{"compound": "PdCo4", "space_group": "No. 87", "method": "GGA-PBEsol", "volume [Å³/atom]": 11.3}
{"compound": "PtPd3", "space_group": "No. 65", "method": "EAM (force field)", "volume [Å³/atom]": 14.6}
{"compound": "Fe2Ag3Ge", "space_group": "No. 194", "method": "SevenNet-l3i5 (machine-learned potential)", "volume [Å³/atom]": 16.9}
{"compound": "MgY2SnO6", "space_group": "No. 187", "method": "r²SCAN", "volume [Å³/atom]": 13.4}
{"compound": "LiLa2NbO6", "space_group": "P21/c", "system": "-1.2% biaxial strain in the (001) plane", "method": "GGA-PBEsol", "volume [Å³/atom]": 12.5}
{"compound": "LaPdCuCd", "space_group": "No. 160", "method": "GGA-PBEsol", "volume [Å³/atom]": 20.8}
{"compound": "SnTe2", "space_group": "No. 58", "method": "GGA-PBEsol", "volume [Å³/atom]": 33.3}
{"compound": "Zr2Hf2S7Se", "space_group": "Cm", "method": "GGA-PBEsol", "volume [Å³/atom]": 22.8}